potassium silver iridium hydride K2AgIrH6 [P-3m1, No. 164] by LDA+SOC → formation energy per atom -0.39 eV atom⁻¹
tantalum niobium tungsten carbide Ta2NbW3C3 [P3m1, No. 156] by r2SCAN → formation energy per atom -0.39 eV atom⁻¹
osmium palladium arsenide OsPdAs [F-43m, No. 216] by SOGGA → formation energy per atom 0.14 eV atom⁻¹
intermetallic Nb6Cu3Ag [Amm2, No. 38] by PET-OMat-S (machine-learned potential) → formation energy per atom 0.08 eV atom⁻¹
intermetallic Al4NiZn3 [P4/mmm, No. 123] by r2SCAN → formation energy per atom -0.11 eV atom⁻¹
LaAuIn2Si [Imm2] by MACE-MPA-0 (machine-learned potential) (remark: doubtful: it relaxed to a cell whose proportions differ from the given one's by over 8%) → formation energy per atom -0.40 eV atom⁻¹
Zr4GeC2As [P-6m2, No. 187] by r2SCAN+SOC → formation energy per atom -1.05 eV atom⁻¹
TiNb3Mo2C3 [P3m1] by LDA (remark: doubtful: it includes the strain energy of another functional's geometry) → formation energy per atom -0.47 eV atom⁻¹
intermetallic Mg2AgZn3 [R-3m, No. 166] by PBEsol → formation energy per atom -0.17 eV atom⁻¹
intermetallic Li3Ag [Cmmm, No. 65] by PET-OMAD-S (machine-learned potential) → formation energy per atom -0.10 eV atom⁻¹
Au5In [P-62m] by HSE06 → formation energy per atom -0.11 eV atom⁻¹
Mo2CSi [Pmm2, No. 25] by HSE06 → formation energy per atom 0.01 eV atom⁻¹
cadmium tin zinc telluride CdSnZn2Te4 [C2/m, No. 12] by PBEsol → formation energy per atom -0.23 eV atom⁻¹
intermetallic Fe5Pb [P-3m1, No. 164] by SOGGA11 → formation energy per atom 0.14 eV atom⁻¹
Bi2S2BrI [Pmm2, No. 25] by rev-vdW-DF2 → formation energy per atom -0.62 eV atom⁻¹
magnesium mercury fluoride MgHgF4 [P4/mmm, No. 123] by PBEsol → formation energy per atom -2.38 eV atom⁻¹
InGaAl2N3As [Pm, No. 6] by HSE06 → formation energy per atom -0.36 eV atom⁻¹
intermetallic CaAg2Ga3 [P6/mmm, No. 191] by r2SCAN+SOC → formation energy per atom -0.27 eV atom⁻¹
Rb2ZnGeSe4 [I-42m, No. 121] by BEEF-vdW → formation energy per atom -0.84 eV atom⁻¹
intermetallic Rb2CdZnBi2 [P-6m2, No. 187] by r2SCAN → formation energy per atom -0.38 eV atom⁻¹
CaLa2Ga3 [P4/mmm] by PBEsol → formation energy per atom -0.52 eV atom⁻¹
magnesium bismuth oxide MgBiO3 [R-3, No. 148] by LDA (remark: doubtful: it includes the strain energy of another functional's geometry) → formation energy per atom -1.98 eV atom⁻¹
mercury magnesium sulfide HgMgS2 [P3m1, No. 156] by LDA → formation energy per atom -0.89 eV atom⁻¹
ZrIr2Ni [P4/mmm] by HSE06 → formation energy per atom -0.70 eV atom⁻¹
scandium niobium sulfide ScNbS4 [P2/c, No. 13] by SevenNet-l3i5 (machine-learned potential) → formation energy per atom -1.16 eV atom⁻¹
HfSeH2 [R3m, No. 160] by r2SCAN → formation energy per atom -0.88 eV atom⁻¹
BaMgSi [Pnma] by r2SCAN → formation energy per atom -0.42 eV atom⁻¹
Mg3Hf2TiZr3Pd3 [Cmm2, No. 35] by PBEsol (remark: doubtful: it relaxed to a cell whose proportions differ from the given one's by over 8%) → formation energy per atom -0.38 eV atom⁻¹
sodium platinum selenide Na2Pt3Se4 [Fmmm, No. 69] by vdW-DF3-opt2 (remark: doubtful: it relaxed to a cell whose proportions differ from the given one's by over 8%) → formation energy per atom -0.48 eV atom⁻¹
Ba2Ca2P2O [I4/mmm, No. 139] by MACE-MPA-0 (machine-learned potential) → formation energy per atom -1.70 eV atom⁻¹
rhodium germanide RhGe2 [I4/mcm, No. 140] by optB88-vdW → formation energy per atom -0.19 eV atom⁻¹
scandium palladium silicide ScPdSi [P63/mmc, No. 194] by N12 → formation energy per atom -1.00 eV atom⁻¹